First-principles data

trigonal K2AgI3 (potassium silver iodide) (space group P-3m1) by PBEsol => computed energy gap 2.4 eV
orthorhombic Ba2CrAlO5 (barium chromium aluminum oxide) (space group Imma) by PBE+U => total magnetic moment per atom 0.0 Bohr magnetons per atom
rhombohedral ordered In0.4Ga0.6N (space group R3m) by GFN1-xTB (tight binding) => bulk modulus K 90 GPa
monoclinic ordered Ge0.5Si2.5N4 (space group Pm), +1.5% uniaxial strain along [010] by PBE (remark: without LO-TO splitting) => highest Γ-point phonon frequency 1006 cm-1